First-principles data

Formula & Symmetry & Case & Functional & Remark & Result \\
\hline
Ga-Zn-O in the amorphous phase (Ga:Zn at. ratio 1:1) & - & Ga atom (bonded to 5 O; 2.45 Å from the defect) at an O vacancy holding two H (charge +2; as one H on metal and a hydroxyl; the missing O was bonded to 2 Ga and 1 Zn; nearest metals Ga at 1.7 Å, Ga at 1.9 Å, Zn at 2.3 Å, Zn at 2.7 Å and Ga at 3.4 Å) & r2SCAN & such values missed their lab check; a learned potential made the glass & ⁷¹Ga quadrupolar coupling constant C_Q -19.2 MHz; quadrupolar asymmetry parameter ηQ 0.77 \\
solution-phase reaction SiF₃(NHSiF₃) + H₂O → SiF₃(NH₂) + SiF₃(OH) (solvent: water) & - & undissociated molecules at 1 mol/L in pure water, no explicit solvent & ωB97M-V/C-PCM//B3LYP-D4 & checked against only a few measurements & ΔG_rxn at 25 °C -57.0 kJ/mol \\
4H-SiC & P63mc & As on Si's site next to interstitial H, on the quasi-cubic site of Si, net spin 0 μB at charge +2 and 1 μB at charge +1, in a metastable form at charge +2 & DD-r2SCAN & one charge is never the lowest (negative U); the pair isn't bound at some charges & mass-weighted displacement ΔQ between charge states +2 and +1 2.66 amu^½ Å; largest single-atom relaxation between charge states +2 and +1 1.90 Å \\
CH₃NC(CH₃)NCH₂ on the Al-terminated (101̄1) surface of Ni₂Al₃ & - & - & detailed balance with unit sticking on RPBE//rev-vdW-DF2 & the same calculation in rev-vdW-DF2 missed its lab check on binding energies & log10 of the desorption rate constant in s⁻¹ at 200 °C -10.8; log10 of the desorption rate constant in s⁻¹ at 300 °C -5.6; log10 of the desorption rate constant in s⁻¹ at 400 °C -1.9 \\
amorphous InGaZnO_x (In/Ga/Zn molar ratio 2/3/1) & - & In atom (bonded to 5 O and 1 H; to 6 O without the defect; 2.11 Å from the defect) at an O vacancy holding two H (charge +2; as one H on metal and a hydroxyl; the missing O was bonded to 1 In and 2 Ga; nearest metals Ga at 1.9 Å, In at 2.1 Å, Ga at 2.5 Å, In at 3.1 Å and Ga at 3.5 Å) & r2SCAN & such values missed their lab check, which had only other elements; a learned potential made the glass & indium-115 quadrupolar coupling C_Q 237 MHz; quadrupolar asymmetry parameter ηQ 0.32 \\
NbAl₃ & I4/mmm & vacancy-mediated tungsten diffusion, starting from W on Al's site and a vacancy of Al, whose lowest pair has W moved to Nb's site & r2SCAN & - & Q_Bader(W), lowest-energy state -2.74 e; magnetic moment of the tungsten atom in the minimum-energy configuration 0 μ_B; defect relaxation volume in the ground state -1.9 Å^3; shortest W-Al distance in the lowest-energy state 2.63 Å; shortest W-Nb distance in the lowest-energy state 2.73 Å \\
β-Si₃N₄ & - & carbon-on-silicon substitution neighboring an aluminum-on-silicon substitution (CSi–AlSi), net spin 1 μB at charge 0 and 0 μB at charge -1, in a metastable form at charge 0 & HSE06 & from an extrapolated curve; such values missed their lab check & relaxation energy in charge state 0, from the equilibrium geometry of charge state -1 0.74 eV; Huang–Rhys factor on the q = 0 potential energy surface, starting from the q = -1 structure 10 \\
HfZrO₄ & Pc & fluorine-on-oxygen substitution neighboring an aluminum-on-zirconium substitution (FO–AlZr), polar orthorhombic phase, Hf and Zr in alternate (001) planes, charge +1, spin 1/2, on the O site with 2 Hf and 1 Zr at a mean 2.11 Å, about C1 symmetry, nucleus: O with 1 Al at 1.97 Å, 1 Zr at 2.08 Å, 1 Hf at 2.23 Å and 1 O at 2.27 Å, 2.27 Å from the atom with the most spin & HSE06 & a lower, rearranged state exists & ¹⁷O principal hyperfine coupling constant (smallest in magnitude) -11.3 MHz; intermediate-magnitude principal value of the ¹⁷O hyperfine tensor -12.1 MHz; largest-magnitude principal value of the ¹⁷O hyperfine tensor -137 MHz; core correction A1c to the ¹⁷O Fermi-contact hyperfine coupling 35.6 MHz \\
AuAl₂ & Fm3̄m & vacancy-mediated chromium diffusion, on Al's site, paired with a vacancy of Al & RPBE on r2SCAN geometries & the same calculation in r2SCAN missed its lab check & extrinsic diffusion activation energy (fixed vacancy concentration) 0.84 eV \\
AlSb & F4̄3m & oxygen interstitial (Oᵢ), neutral, 1e20 defects/cm³ & PBEsol (partly with r2SCAN force constants) + T-matrix and Boltzmann transport & the same calculation in r2SCAN missed its lab check; from a small supercell, whose images affect the defect strongly; rough, as an atom is too loosely held to be harmonic & phononic thermal conductivity kph at 200 K 30.7 W/(m K); phononic thermal conductivity kph at 400 K 17.4 W/(m K); phononic thermal conductivity kph at 600 K 11.9 W/(m K) \\
carbon-doped Hf₀.₅Zr₀.₅O₂, monoclinic P21/c polymorph, 3.12% anion-site substitution, 3.12% of O sites vacant as compensation & - & stress-free, one quasi-random Hf16Zr16C2O60 cell & PBEsol & not checked against measurements & energy relative to the polar o-phase (Pca2_1) -50.5 meV per formula unit \\
the aqueous cleavage of the Si-H bond of Si(OH)-H on an edge of a ten-atom cage cut from silicon and capped with H, as on a (100) face (a cluster model of silicon) by acid hydrolysis with H3O⁺ & - & 3 further explicit waters, etchant at 1 mol/L, direct path with no adduct & ωB97M-V/SMD//B3LYP-D4 & this method missed its lab check; probably too high, as the hydronium must stay beside the bond & gas-phase electronic contribution to ΔG‡ at 25 °C 55.1 kJ/mol; continuum solvation term of the activation Gibbs energy ΔG‡ at 25 °C 9.3 kJ/mol; zero-point component ΔE_ZPE of the Gibbs activation energy at 25 °C -1.9 kJ/mol; thermal enthalpy part of the Gibbs energy barrier at 25 °C -0.5 kJ/mol; −TΔS‡ at 25 °C 55.6 kJ/mol \\
SnO₂ in the amorphous state & - & reaction Sn-O + H2 → Sn-H + H-O of one molecule with one Sn-O bond, at one 1.93 Å bond picked for a low transition state and for a low product, with the attacked Sn bonded to 5 O, and the leaving O to 2 Sn at an angle of 128° to the bond, before the molecule comes & r2SCAN+rVV10 & a learned potential made the glass & net Bader charge of the tin atom under attack 2.50 e; AIM charge on the departing oxygen atom -1.23 e \\
Ge(100)-(2×1), with one H on each dimer atom & - & etch step (*Ge)2(*GeH)Ge(CH3) + HCl(g) → (*Ge)2GeCl(CH3) + *GeH2 (HCl breaking the Ge-Ge dimer bond), 1.28 nm² cell & RPBE//r2SCAN+rVV10 & r2SCAN+rVV10 missed its lab check on barriers & energy barrier from the adsorbed reactants to the transition state 1.46 eV; barrier height relative to the separated reactants 1.52 eV; activation energy of the reverse reaction 1.24 eV; overall barrier height (largest energy of any state relative to any preceding state) 1.52 eV \\
cubic ZnSe & - & hydrogen interstitial neighboring an aluminum-on-zinc substitution (Hᵢ–Al_{Zn}), charge 0, C3v symmetry, atom: the defect's H, with 1 Al as neighbours & r2SCAN & - & Einstein wavenumber ν̃_E in the stiffest direction with the remaining atoms held fixed 1691 cm-1; single-atom vibrational frequency along the axis of intermediate stiffness with all other atoms frozen 813 cm-1; single-atom vibrational frequency in the softest direction with all other atoms frozen 812 cm-1 \\
Nb_4 on the α-cristobalite SiO₂(101) surface, surface F concentration 4.9 nm⁻² & - & unreacted with the surface & rev-vdW-DF2 & the same calculation in r2SCAN+rVV10 missed its lab check; rests on an intact structure that is metastable against reacting with the surface & flat-lying to heaped or upright conversion energy -0.42 eV \\